Relaxed structures from a DFT study of a free-standing (111) film of 5 cation layers cut from rhombohedral (R3) HfO2; indexed on a 5.1 × 5.1 × 5.1 Å cell, with 2 × (O replaced by NH) on each face per 44 Å² cell, faces named by its polarization as cut

They can include metastable forms, forms that only their symmetry keeps from distorting, and reference structures, such as a clean host or a free molecule. Many lattices were held, and may come from another functional. Learned potentials proposed many of the starting structures, and made any amorphous part.

A film (4 H, 20 Hf, 4 N and 36 O atoms), relaxed in r2SCAN+rVV10:
64
Lattice="7.1319 0 0 3.5659 6.1764 0 0 0 30.2" pbc="T T F"
H 8.375 4.814 6.992
H 7.177 5.89 7.111
N 7.856 5.375 7.663
O 5.378 3.431 8.199
O 1.703 2.878 8.36
O 3.686 5.737 8.425
O 3.625 1.466 9.029
Hf 3.563 3.665 8.971
Hf 5.398 0.481 9.174
Hf 1.566 0.929 9.234
Hf 7.083 3.793 9.189
N 6.893 1.773 9.782
O 8.952 4.842 10.079
O 5.882 5.335 10.089
O 4.05 3.421 10.921
O 1.827 1.469 11.271
O 5.073 0.884 11.378
O 7.203 3.736 11.502
Hf 6.938 1.726 11.899
Hf 5.311 4.782 11.977
Hf 8.712 5.061 12.136
O 3.569 5.786 12.103
Hf 3.508 1.916 12.272
O 6.874 5.956 12.788
O 5.358 2.914 13.036
O 2.299 3.424 13.137
O 7.624 1.503 13.933
O 8.907 5.776 14.249
O 3.603 1.767 14.446
O 5.08 5.148 14.368
Hf 6.928 5.942 14.944
Hf 1.702 2.81 15.004
Hf 5.131 3.142 15.089
O 7.116 3.859 15.091
Hf 10.611 6.173 15.212
O 3.296 4.008 15.751
O 1.814 0.955 16.05
O 5.839 1.514 16.13
O 7.598 5.742 16.926
O 5.327 3.862 17.228
O 8.614 3.196 17.328
O 3.579 6.018 17.427
Hf 3.348 4.007 17.908
Hf 5.251 0.863 17.997
Hf 1.561 1.198 18.087
O 3.538 1.926 18.067
Hf 7.027 4.226 18.188
O 6.84 2.073 18.751
O 8.936 5.165 19.021
O 5.819 5.747 19.149
O 3.978 3.869 19.895
O 5.068 1.183 20.249
O 1.745 1.933 20.182
O 7.142 4.072 20.352
Hf 6.844 2.07 20.837
Hf 5.302 5.066 21.002
Hf 8.721 5.319 21.063
Hf 3.442 2.29 21.188
O 7.158 0.077 21.439
O 5.376 3.176 21.941
N 3.397 0.12 21.982
N 2.258 3.694 22.25
H 3.307 0.005 22.996
H 2.527 3.928 23.208

A film (4 H, 20 Hf, 4 N and 36 O atoms), relaxed in r2SCAN+rVV10:
64
Lattice="7.1319 0 0 3.5659 6.1764 0 0 0 29.9" pbc="T T F"
H 0.27 0.156 7.015
H 5.619 3.245 7.015
N 0.189 0.109 8.032
N 5.538 3.198 8.032
O 3.571 0.002 8.383
O 1.787 3.09 8.383
Hf 1.879 1.083 9.071
Hf 5.45 1.087 9.092
Hf 3.667 4.175 9.092
Hf 7.228 4.172 9.07
O 3.817 2.203 9.748
O 9.167 5.292 9.749
O 7.079 2.027 9.934
O 5.295 5.117 9.934
O 1.986 1.145 11.129
O 7.334 4.233 11.128
O 5.271 0.984 11.378
O 3.488 4.071 11.378
Hf 3.62 2.089 11.991
Hf 7.178 2.084 12.004
Hf 5.395 5.172 12.004
Hf 8.969 5.177 11.991
O 0.199 0.114 12.617
O 5.548 3.202 12.619
O 8.805 3.025 12.86
O 7.023 6.112 12.86
O 3.739 2.157 14.076
O 9.088 5.246 14.077
O 6.985 1.972 14.344
O 5.201 5.061 14.344
Hf 3.568 0 14.936
Hf 1.785 3.088 14.936
Hf 0.002 0 14.965
Hf 5.351 3.088 14.965
O 1.934 1.116 15.557
O 7.282 4.204 15.556
O 5.179 0.931 15.823
O 3.397 4.018 15.823
O 0.113 0.064 17.04
O 5.462 3.152 17.041
O 8.719 2.975 17.282
O 6.937 6.062 17.282
Hf 1.741 1.004 17.896
Hf 5.298 1 17.91
Hf 3.515 4.088 17.91
Hf 7.09 4.092 17.896
O 3.647 2.105 18.521
O 8.997 5.194 18.522
O 6.934 1.943 18.772
O 5.15 5.032 18.772
O 1.84 1.06 19.967
O 7.189 4.149 19.967
O 5.101 0.886 20.152
O 3.318 3.973 20.152
Hf 3.469 2.002 20.809
Hf 7.04 2.005 20.83
Hf 5.257 5.093 20.83
Hf 8.818 5.09 20.808
O 5.348 3.087 21.518
O 3.565 6.175 21.517
N 8.729 2.979 21.868
N 6.946 6.067 21.868
H 8.647 2.932 22.885
H 6.865 6.019 22.885

A film (4 H, 20 Hf, 4 N and 36 O atoms), relaxed in r2SCAN+rVV10:
64
Lattice="7.1319 0 0 3.5659 6.1764 0 0 0 29.9" pbc="T T F"
H 3.766 0.178 7.007
H 2.011 3.232 7.013
N 3.697 0.117 8.024
N 1.922 3.201 8.03
O 7.092 0.008 8.382
O 5.295 3.098 8.369
Hf 1.827 1.089 9.096
Hf 5.391 1.09 9.068
Hf 3.611 4.178 9.061
Hf 7.185 4.186 9.077
O 7.318 2.215 9.736
O 5.556 5.29 9.753
O 3.473 2.031 9.929
O 8.8 5.13 9.923
O 5.51 1.136 11.131
O 3.701 4.255 11.117
O 1.644 0.993 11.354
O 7.022 4.081 11.386
Hf 3.566 2.094 11.992
Hf 7.134 2.101 11.982
Hf 5.356 5.18 11.986
Hf 8.911 5.179 12.006
O 3.697 0.131 12.604
O 1.945 3.196 12.63
O 5.178 3.042 12.836
O 10.562 6.119 12.86
O 7.224 2.202 14.064
O 5.498 5.214 14.084
O 8.704 5.071 14.3
O 3.412 1.991 14.358
Hf 7.091 0.009 14.92
Hf 5.311 3.099 14.94
Hf 8.876 3.093 14.949
Hf 3.523 0.016 14.954
O 3.64 4.231 15.541
O 5.475 1.096 15.575
O 1.556 0.957 15.763
O 6.963 4.032 15.835
O 3.581 0.139 17.029
O 1.896 3.09 17.048
O 5.09 2.988 17.209
O 10.54 6.096 17.314
Hf 1.716 1.024 17.889
Hf 5.281 1.015 17.889
Hf 3.489 4.107 17.884
Hf 7.05 4.096 17.895
O 7.13 2.15 18.506
O 5.424 5.155 18.565
O 8.671 5.066 18.662
O 3.401 1.968 18.804
O 1.484 0.917 20.042
O 5.442 0.963 19.973
O 3.5 4.248 19.953
O 7.003 4.028 20.199
Hf 7.038 2.013 20.801
Hf 5.239 5.122 20.76
Hf 8.811 5.132 20.778
Hf 3.501 2.027 20.85
O 3.501 0.053 21.502
O 5.138 3.011 21.59
N 1.785 3.043 21.749
N 10.572 6.108 21.874
H 1.864 3.079 22.768
H 10.555 6.05 22.893

A film (4 H, 20 Hf, 4 N and 36 O atoms), relaxed in r2SCAN+rVV10:
64
Lattice="7.1319 0 0 3.5659 6.1764 0 0 0 30.2" pbc="T T F"
H 8.352 4.814 6.988
H 7.154 5.891 7.105
N 7.834 5.376 7.658
O 5.354 3.432 8.193
O 1.679 2.879 8.355
O 3.663 5.738 8.423
O 3.601 1.467 9.024
Hf 3.539 3.665 8.967
Hf 5.375 0.483 9.17
Hf 1.542 0.93 9.23
Hf 7.058 3.794 9.184
N 6.869 1.774 9.778
O 8.928 4.844 10.074
O 5.858 5.335 10.085
O 4.025 3.422 10.918
O 1.803 1.469 11.268
O 5.05 0.884 11.375
O 7.179 3.737 11.498
Hf 6.914 1.727 11.896
Hf 5.287 4.782 11.973
Hf 8.688 5.062 12.132
O 3.545 5.787 12.101
Hf 3.484 1.917 12.269
O 6.85 5.956 12.786
O 5.334 2.916 13.033
O 2.273 3.424 13.134
O 7.598 1.504 13.931
O 8.883 5.774 14.247
O 3.579 1.767 14.443
O 5.057 5.148 14.367
Hf 6.904 5.942 14.942
Hf 1.678 2.811 15.001
Hf 5.107 3.142 15.086
O 7.092 3.858 15.092
Hf 10.587 6.173 15.209
O 3.272 4.007 15.749
O 1.79 0.956 16.048
O 5.813 1.513 16.127
O 7.571 5.743 16.925
O 5.302 3.857 17.229
O 8.591 3.196 17.328
O 3.555 6.017 17.423
Hf 3.323 4.007 17.907
Hf 5.227 0.865 17.996
Hf 1.537 1.197 18.086
O 3.514 1.925 18.07
Hf 7.003 4.225 18.186
O 6.817 2.07 18.751
O 8.911 5.167 19.019
O 5.79 5.743 19.147
O 3.945 3.871 19.899
O 1.721 1.926 20.182
O 5.045 1.183 20.251
O 7.118 4.07 20.349
Hf 6.822 2.069 20.839
Hf 5.278 5.065 21.001
Hf 8.699 5.316 21.061
Hf 3.418 2.288 21.189
O 7.133 0.075 21.443
O 5.351 3.177 21.94
N 3.375 0.117 21.981
N 2.225 3.686 22.251
H 3.286 0 22.995
H 2.481 3.916 23.212

A film (4 H, 20 Hf, 4 N and 36 O atoms), relaxed in r2SCAN+rVV10:
64
Lattice="7.1319 0 0 3.5659 6.1764 0 0 0 30.2" pbc="T T F"
H 9.74 6.163 7.01
H 8.57 3.139 7.074
N 6.458 0.064 7.989
N 8.752 3.206 8.076
O 5.302 3.371 8.384
O 3.461 0.089 8.705
Hf 3.354 4.394 9.008
Hf 5.245 1.402 9.129
Hf 7.091 4.217 9.18
Hf 1.822 1.308 9.308
O 7.124 2.118 9.867
O 3.459 2.428 9.901
O 4.612 5.649 9.988
O 8.872 4.701 10.25
O 5.249 1.078 11.14
O 6.373 4.091 11.096
O 1.855 1.332 11.431
Hf 7.043 2.266 12.007
O 3.643 4.132 12.078
Hf 5.263 5.486 12.099
Hf 3.684 2.118 12.181
Hf 9.057 5.328 12.263
O 7.114 0.361 12.843
O 7.217 6.149 12.769
O 8.234 3.54 12.956
O 5.426 2.522 13.253
O 2.85 1.933 14.057
O 5.338 5.14 14.135
O 9.091 5.376 14.427
Hf 3.56 0.13 14.972
O 7.31 1.999 15.073
Hf 8.925 3.36 15.095
Hf 5.597 3.202 15.234
Hf 3.789 6.164 15.177
O 3.746 3.994 15.739
O 7.209 4.404 15.81
O 4.76 1.405 15.932
O 1.962 0.386 16.248
O 10.094 5.954 17.044
O 1.873 3.049 17.149
O 5.614 3.256 17.393
Hf 3.664 4.153 17.91
Hf 5.47 1.219 18.047
O 7.414 6.034 18.075
Hf 7.411 4.024 18.206
Hf 2.112 1.088 18.281
O 7.371 1.862 18.681
O 3.775 2.28 18.804
O 4.893 5.384 18.91
O 9.221 4.438 19.261
O 5.538 0.901 20.104
O 6.647 3.805 20.093
N 2.095 1.15 20.4
Hf 5.489 5.341 20.949
Hf 3.96 1.798 21.008
Hf 7.383 1.995 20.995
O 3.995 3.826 21.155
Hf 9.254 4.981 21.211
O 0.168 0.021 21.823
O 7.397 5.908 21.756
O 8.549 3.291 21.983
N 5.625 2.115 22.52
H 5.518 2.96 23.074
H 5.851 1.384 23.19
